| Crystal | System | Theory | Remark | 0 K thermochemical limit for the reaction [eV] |
|---|---|---|---|---|
| gas-phase DEA channel BH2(NCO) + e⁻ → BH2 + NCO⁻ | - | B2GP-PLYP-D3(BJ)//ωB97X-D3(BJ) | not checked against measurements | 2.36 |
| gas-phase dissociative electron attachment e⁻ + BMeI2 → BI2⁻ + CH3 | - | r2SCAN-D4//ωB97X-D3(BJ) | not checked against measurements | 2.34 |
| electron-induced dipolar dissociation of gaseous WF2(OH) into WF2⁺ and OH⁻ | - | r2SCAN-D4//ωB97X-D3(BJ) | not checked against measurements; a ground state's spin is unsure | 11.25 |
| gas-phase dissociative ionization e⁻ + SiH3(NEtMe) → SiH3⁺ + NEtMe + 2 e⁻ | - | PBE0-D3(BJ)//ωB97X-D3(BJ) | not checked against measurements | 11.79 |
| gas-phase dissociative ionization e⁻ + AsCl2(NHMe) → AsCl(NHMe) + Cl⁺ + 2 e⁻ | - | PBE0-D3(BJ)//ωB97X-D3(BJ) | not checked against measurements | 16.30 |
| process e⁻ + MnH(CO)3 → MnH(CO)2⁻ + CO (DEA, gas phase) | - | ωB97M-V//ωB97X-D3(BJ) | not checked against measurements; a ground state's spin is unsure; spin-contaminated | -0.49 |
| gas-phase dissociative ionization e⁻ + AlMe2(nPr) → AlMe2 + nPr⁺ (rearranged) + 2 e⁻ | - | PBE0-D3(BJ)//ωB97X-D3(BJ) | not checked against measurements | 10.35 |
| the gas-phase dissociative ionization e⁻ + RuOBr3 → RuOBr2 + Br⁺ + 2 e⁻ | - | ωB97M-V//ωB97X-D3(BJ) | not checked against measurements; a ground state's spin is unsure | 13.37 |
| gas-phase dissociative ionization e⁻ + MoO2Cl2(OMe2) → MoO2Cl(OMe2)⁺ + Cl + 2 e⁻ | - | PBE0-D3(BJ)//ωB97X-D3(BJ) | not checked against measurements | 10.67 |
| electron-impact ion-pair formation from gas-phase SeH(CF3) giving Se(CF3)⁺ and H⁻ | - | B2GP-PLYP-D3(BJ)//ωB97X-D3(BJ) | not checked against measurements | 12.62 |
| gas-phase dissociative ionization e⁻ + HNEtMe → NEtMe + H⁺ + 2 e⁻ | parent molecule: ethylmethylamine | PBE0-D3(BJ)//ωB97X-D3(BJ) | - | 17.41 |
| gas-phase dissociative electron attachment e⁻ + TiCp(NH2) → Ti(NH2) + Cp⁻ | - | r2SCAN-D4//ωB97X-D3(BJ) | not checked against measurements | 2.55 |
| the gas-phase dissociative ionization e⁻ + AlH(OMe) → Al(OMe)⁺ + H + 2 e⁻ | - | PBE0-D3(BJ)//ωB97X-D3(BJ) | not checked against measurements | 10.15 |
| OH⁺ + AsO + 2e⁻ fragmentation channel of gas-phase AsO(OH) under electron impact | - | r2SCAN-D4//ωB97X-D3(BJ) | not checked against measurements | 16.89 |
| gas-phase dissociative ionization e⁻ + AlHEt → AlEt + H⁺ + 2 e⁻ | - | CCSD(T)//ωB97X-D3(BJ) | not checked against measurements | 15.57 |
| gas-phase dissociative ionization e⁻ + ZrCl3(OiPr) → ZrCl3 + OiPr⁺ (rearranged) + 2 e⁻ | - | r2SCAN-D4//ωB97X-D3(BJ) | not checked against measurements | 10.63 |